DFT-HSE06 run on monoclinic InGaZnO4 (P2/m), Zn antisite on the Ga site, Ga and Zn ordered in rows, charge +1, spin 1, about Cs symmetry, nucleus: O with 2 Ga at 1.91 to 2.15 Å and 2 Zn at 1.97 to 2.01 Å, 2.61 Å from the atom with the most spin, mean of 2 alike (remark: the sign means little, as η is near 1) finished: quadrupole coupling eQVzz/h of ¹⁷O = -2.67 MHz, field-gradient asymmetry η = 0.91
r²SCAN on HSE06 geometries run on β-Si3N4, substitutional O impurity at the N site, charge -2, spin 1/2, on the N site with 3 Si at a mean 1.74 Å, about C1 symmetry, nucleus: Si with 1 O at 1.65 Å and 3 N at 1.75 to 1.82 Å, with the most spin (remark: this charge is never the stable one) finished: net spin on the atom (in its Voronoi cell) = 0.266 electrons
r²SCAN ΔSCF on r²SCAN+rVV10 geometries run on hydroxylated monoclinic HfO2 (-111) facet with 2.3 terminal OH and 2.3 μ-OH groups per nm², Cl atom (in Cl3MoO; bonded to Mo, and to Hf of the surface; Cl-Mo 2.56 Å, Cl-surface Hf 2.62 Å) of the adsorbed product of the step O-H* + MoOCl4 → O-MoOCl3* + HCl, adsorbed at a surface density of 0.76 × 10¹⁴ per cm² (remark: not checked against measurements; the product may have lower forms) finished: core-level Cl 2p3/2 binding-energy shift (relative to Cl bonded to Mo in gaseous MoOCl4) = -2.27 eV, initial-state part of the Cl 2p3/2 shift (relative to Cl bonded to Mo in gaseous MoOCl4) = -1.41 eV, final-state (screening) part of the Cl 2p3/2 shift (relative to Cl bonded to Mo in gaseous MoOCl4) = -0.86 eV
rev-vdW-DF2 run on amorphous SiO2 slab terminated with 2.1 O-Si(CH3)3 and 2.1 OH per nm² of surface, band of the symmetric Si-O stretch of OH bonded to Si (mixed with the bend of OH bonded to Si; motion of the slab's own bonds; one mode per cell), cell covering 1.5 square nanometres (remark: one small patch, and a learned potential made the glass) finished: mean length of the stretching bonds = 1.630 Å
HSE06+rVV10 on r²SCAN+rVV10 geometries run on one Sb adatom on free-standing monolayer 1H-MoS2 with a 21.8° pentagon-heptagon tilt boundary containing S-S bonds (remark: not checked against measurements) finished: barrier to pass through the sheet from where it lands = 1.00 eV
ωB97M-V with measured sublimation enthalpies run on the reaction Ru(cymene)(tmm)(g) + 14 NH3(g) → Ru(s) + 14 HCN(g) + 24 H2(g), cymene: p-cymene, tmm: trimethylenemethane (remark: this method missed its lab check) finished: reaction enthalpy at 298 K = 25.56 eV
r²SCAN-D4//PBE0-D3(BJ) run on gas-phase reaction SiH2I2 + HF → SiH2FI + HI (remark: not checked against measurements; the barrier from the reactants' complex may be much higher) finished: activation enthalpy at 298 K (one step, from separated reactants) = 86.9 kJ/mol
DFT-r2SCAN run on amorphous In-Ga-Zn-O (In:Ga:Zn = 3:1:2), O atom (bonded to 3 In and 1 Zn; to 2 In and 1 Zn without the defect; 3.56 Å from the defect) at interstitial H (charge -1; as a hydroxyl; nearest metals Zn at 2.3 Å, In at 2.4 Å, In at 2.7 Å, In at 2.8 Å and In at 3.0 Å) (remark: such values missed their lab check; a learned potential made the glass; metals trap two of the electrons, and in HSE06 such forms are almost never as stable as charge +1; includes a lasting rearrangement of the glass; the sign means little, as η is near 1) finished: quadrupole coupling C_Q of ¹⁷O = 1.70 MHz, field-gradient asymmetry η = 0.95
PBEsol ΔSCF on r²SCAN+rVV10 geometries run on Mo(110), with half a layer of O in threefold hollows (2×1), surface Mo atom (bonded to 2 O and 10 Mo, and to O of the adsorbate; 1.1 Å below the adsorbate-free surface's top heavy atom) beside intact adsorbed BuOH, coverage 0.89 per nm² (remark: its lab check passed, but had no case like this) finished: core-level Mo 3d5/2 binding energy (from the Fermi level, calibrated to one measured line) = 228.30 eV, core-level Mo 3d5/2 binding-energy shift (relative to the substrate's own line) = 0.41 eV
harmonic transition-state theory on rev-vdW-DF2 run on cleavage of adsorbed cyclo[CH(SiI2)CHCHCHCH] into adsorbed cyclopentadienyl and adsorbed SiI2 on the Si-terminated NbSi2(10-12) surface (remark: this method missed its lab check on barriers; the surface itself rearranges; further bonds break past the saddle) finished: log10 of the backward rate constant in s⁻¹ (300 °C, per site at unit coverages) = 6.6
transition-state theory on HSE06-D3(BJ)//r²SCAN+rVV10 run on pristine α-Al2O3(0001), reaction H2 → H* + H* (dissociative adsorption), cell cross-section 1.37 nm² parallel to the surface (remark: r2SCAN+rVV10 missed its lab check on barriers) finished: log10 of the rate of crossing the barrier in s⁻¹ (from the gas at 1 Torr, per free site, 100 °C) = -3.9, log10 of the rate of crossing the barrier in s⁻¹ (from the gas at 1 Torr, per free site, 200 °C) = -2.4, log10 of the rate of crossing the barrier in s⁻¹ (from the gas at 1 Torr, per free site, 300 °C) = -1.3, log10 of the rate of crossing the barrier in s⁻¹ (from the gas at 1 Torr, per free site, 400 °C) = -0.6, log10 of the rate constant of crossing the barrier in s⁻¹ (from the adsorbed state, 100 °C) = 1.8, log10 of the rate constant of crossing the barrier in s⁻¹ (from the adsorbed state, 200 °C) = 3.9
r²SCAN-D4//ωB97X-D3(BJ) run on gas-phase ion-pair formation e⁻ + SiHEt → SiEt⁺ + H⁻ + e⁻ (remark: not checked against measurements) finished: thermochemical threshold energy at 0 K = 9.30 eV
DFT-r2SCAN run on amorphous In-Ga-Zn oxide (In:Ga:Zn = 2:2:1), Ga atom (bonded to 4 O; 2.40 Å from the defect) at interstitial H (charge +1; as a hydroxyl; nearest metals Ga at 2.4 Å, In at 2.5 Å, Ga at 2.7 Å, Ga at 2.8 Å and In at 3.2 Å) (remark: not checked against measurements; a learned potential made the glass; without the cell's charged background, about 0.2 eV higher per unit of positive charge; with the core hole its sign may differ) finished: initial-state Ga 1s binding-energy shift (relative to its element's mean in the defect-free film) = -0.09 eV, initial-state Ga 1s binding-energy shift (relative to the same atom without the defect) = 0.14 eV
LAK on r²SCAN geometries run on a-In-Zn-O (cation ratio In:Zn = 1:2), In atom (neighbours O at 2.04, 2.05, 2.08 and 2.10 Å; nearest metal Zn at 3.05 Å; 2.53 Å from the defect) at an O vacancy (charge +1; the missing O was bonded to 4 In; nearest metals In at 1.9 Å, In at 2.1 Å, In at 2.5 Å, Zn at 2.9 Å and In at 2.9 Å) (remark: not checked against measurements; a learned potential made the glass; it may ionize in a larger cell; the isotropic part lacks core polarization; this form is never the stable one in HSE06) finished: isotropic ¹¹⁵In hyperfine coupling = 22.7 MHz, principal ¹¹⁵In hyperfine value (smallest in size) = 21.0 MHz, principal ¹¹⁵In hyperfine value (middle in size) = 21.8 MHz, principal ¹¹⁵In hyperfine value (largest in size) = 25.2 MHz
PBE0-D3(BJ)//ωB97X-D3(BJ) run on the gas-phase dissociative ionization e⁻ + TaCl2Br3 → TaCl2Br2⁺ + Br + 2 e⁻ (remark: not checked against measurements) finished: thermochemical threshold energy at 0 K = 9.92 eV
rev-vdW-DF2 run on layer of atomic O on the Ir(111) surface, 5.2 at./nm² of O (remark: this method missed its lab check on pure metals) finished: mean adsorption energy per O atom (O taken from gaseous H2O minus H2, negative if exothermic) = 0.55 eV
HSE06 on r²SCAN geometries (VASP) run on cubic Si (Fd-3m), sodium interstitial at a coherent twin boundary (CTB) lying on (111), defect charge of +1 (remark: not checked against measurements) finished: segregation energy (on the lowest site in the fault, negative if bound) = -0.702 eV
r²SCAN+rVV10 run on polar Pca2_1 Hf0.5Zr0.5O2(001) slab between the (110) faces of two vanadium electrodes shorted together, 8 cation planes thick, ordered alloy, bcc V strained to fit the film, abrupt single-domain model, polarization counted from cubic fluorite, planes counted from the interface that the polarization points away from (remark: not checked against measurements) finished: mean cation Bader charge in cation plane 1 = 2.35 e, mean cation Bader charge in cation plane 2 = 2.67 e, mean cation Bader charge in cation plane 3 = 2.67 e, mean cation Bader charge in cation plane 4 = 2.67 e, mean cation Bader charge in cation plane 5 = 2.67 e, mean cation Bader charge in cation plane 6 = 2.67 e
transition-state theory on r²SCAN+rVV10 run on pristine W(110), reaction MoO2Cl2 → MoOCl2* + O* at a full inhibitor layer of pyridine (bound by pyridine → C5H4N* + ½ H2; 4.7 per nm²), surface cell area 1.48 nm², p = 10 Pa (remark: not checked against measurements; from a constrained structure, not a true saddle; the inhibitors move aside, over an unknown barrier; the rate leaves out the wait in a deeper state, so may be far too fast; the top may be a constrained point on the way into the layer; with estimated vibrations) finished: log10 of the reverse rate constant in s⁻¹ (400 °C) = 2.3
RPBE run on W-for-Ir substitution at the Σ5 (310)[001] symmetric tilt grain boundary in IrAl of CsCl type, 0.85 nm² per solute atom (remark: not checked against measurements) finished: Rice-Wang change in the work of separation per solute atom (negative if embrittling) (solute left where the cleavage finds it) = 1.30 eV
DFT-r2SCAN run on amorphous In-Zn oxide (In:Zn = 2:1), O atom (bonded to 4 In; 3.55 Å from the defect) at interstitial H (charge -1; as a hydroxyl; nearest metals In at 2.5 Å, In at 2.8 Å, In at 2.8 Å, In at 3.1 Å and In at 3.4 Å) (remark: such values missed their lab check; a learned potential made the glass; metals trap two of the electrons, and in HSE06 such forms are almost never as stable as charge +1; includes a lasting rearrangement of the glass) finished: quadrupole coupling C_Q of ¹⁷O = -1.91 MHz, field-gradient asymmetry η = 0.84
DFT-r2SCAN run on RuAl (Pm-3m), under a constant hydrostatic pressure of 4 GPa, in tension along [100], other stresses relaxed, stress and strain counted from the hydrostatic state finished: lowest phonon frequency (over a small supercell's wavevectors without the translations, negative if imaginary, at 15% tensile strain) = 2.28 THz
r²SCAN + Boltzmann transport with a constant mean free path run on SrCu2As2 (I4/mmm), r2SCAN structure (remark: this method missed its lab check) finished: ordinary weak-field Hall coefficient at 295 K (negative if electron-like) (field along a) = 5.51 ×10⁻¹⁰ m³/C, ordinary weak-field Hall coefficient at 295 K (negative if electron-like) (field along c) = 0.309 ×10⁻¹⁰ m³/C, ordinary weak-field Hall coefficient at 295 K (negative if electron-like) (averaged over directions) = 3.78 ×10⁻¹⁰ m³/C
r²SCAN+rVV10 run on a shorted capacitor of polar (Pca21) Hf0.5Zr0.5O2 (111) between Ru(0001) electrodes, 6 cation planes thick, ordered alloy, hcp Ru strained to fit the film, abrupt single-domain model, polarization counted from cubic fluorite, with 1/2 F added for each outermost cation at its top interface, polarized toward the top interface (remark: not checked against measurements) finished: out-of-plane electric field in the film (negative if it opposes the polarization) = 1.7 MV/cm
r²SCAN+rVV10 run on polar orthorhombic HfO2 (space group 29) with cation-site Er at 6.25% and compensating O vacancies on 1.56% of the O sublattice, (111) epitaxial film, 0% biaxial strain, alloy modeled by one Hf30Er2O63 SQS finished: effective coordination number of Er = 6.4, mean bond length of Er = 2.245 Å, effective coordination number of Hf = 6.7, mean bond length of Hf = 2.129 Å, effective coordination number of O = 3.4, mean bond length of O = 2.133 Å
DFT-r2SCAN run on zincblende Si0.5Ge0.5, interstitial O atom adjacent to an interstitial H atom, alloy with long-range order, defect charge -1, defect symmetry Cs finished: bond length H-Si (at the defect, 64-site cell, one k-point) = 1.607 Å, bond length O-Si (at the defect, 64-site cell, one k-point) = 1.639 Å, net spin moment = 0 μB
harmonic transition-state theory on optB88-vdW//rev-vdW-DF2 run on the reaction C2H5* → CH3CH* + H* on Si-terminated TaSi2(10-12) (remark: the same calculation in rev-vdW-DF2 missed its lab check on barriers) finished: log10 of the forward rate constant in s⁻¹ (200 °C) = 6.0, log10 of the forward rate constant in s⁻¹ (300 °C) = 7.2, log10 of the forward rate constant in s⁻¹ (400 °C) = 8.1, log10 of the backward rate constant in s⁻¹ (300 °C, per site at unit coverages) = 8.2
optB88-vdW//rev-vdW-DF2 run on the reaction CoCp2* + H* → Co(Cp)* + CpH* on Al/Co-terminated CoAl(110) (remark: the same calculation in rev-vdW-DF2 missed its lab check; the program warned about an electronic state; the path may rise further; a lower path, on which other bonds change too, may exist; only an estimate, as no saddle converged) finished: activation barrier from the separately adsorbed reactants = 1.45 eV
PBEsol ΔSCF on r²SCAN+rVV10 geometries run on gaseous tris(dimethylamido)(isopropyl)tin (Sn(iPr)(NMe2)3), C atom (bonded to 3 H and C; one of 2 alike), isolated gas-phase molecule finished: core-level C 1s binding energy (from the vacuum level, calibrated to one measured line) = 290.44 eV, core-level C 1s binding-energy shift (relative to C bonded to 4 H in gaseous CH4) = -0.40 eV
ωB97M-V/SMD//B3LYP-D4 with 12 explicit outer waters and a learned potential's vibrations run on the aqueous conversion of [Y(HPO4)(H2O)7]⁺ (dodecahedral, singlet, ligand bound by 1 phosphoryl O, protonated at phosphoryl O) to [Y(HPO4)(H2O)7]⁺ (square antiprismatic, singlet, ligand bound by 1 phosphoryl O, protonated at phosphoryl O), ligand, in any protonation state: phosphate (remark: not checked against measurements; unsure by about 10 kJ/mol) finished: standard Gibbs energy change at 25 °C = 3.0 kJ/mol
transition-state theory on r²SCAN+rVV10 run on pristine TiN(100), reaction Ru(EtCp)2 → C14H17Ru* + H* (by C-H scission, on the surface's metal atoms; Ru(EtCp)2 = bis(ethylcyclopentadienyl)ruthenium) at a full inhibitor layer of 3-hexyne (bound by hexyne → C6H9* + ½ H2; 2.8 per nm²), less one molecule per cell,, surface cell area 1.78 nm², p = 10 Pa (remark: not checked against measurements; its electronic state is in doubt; with estimated vibrations) finished: Arrhenius activation energy of the reaction from the adsorbed state (250 °C) = 1.66 eV, log10 of the prefactor of the reaction from the adsorbed state in s⁻¹ (250 °C) = 13.5, log10 of the rate constant of the reaction from the adsorbed state in s⁻¹ (250 °C) = -2.5, log10 of the reverse rate constant in s⁻¹ (250 °C) = 5.8, log10 of the reaction probability per collision (250 °C) = -11.7
RPBE//rev-vdW-DF2 run on SiH3CH3(ads) → SiH2CH3(ads) + H(ads) on Si-terminated RhSi(011) (MnP type, axes b < a < c) finished: energy of the transition state relative to the gas-phase reactant = 0.20 eV